We ran DFT (LDA) on SnSi5C6 (space group P3m1) (-0.8% biaxial strain in the (0001) plane) and found that its computed smallest direct gap is 2.401 eV. We ran DFT (r2SCAN) on K₄ZnSb₂ (space group R3̄m) (-2% equibiaxial strain in (101̄0)) and found that its computed smallest direct gap is 1.403 eV. We ran DFT (LDA) on InAl₃PSb₃ (space group R3m) and found that its computed smallest direct gap is 0.334 eV. When ordered Sc₀.₅In₀.₅N (space group R3̄m) is calculated with SCAN, the computed smallest direct gap is 1.938 eV.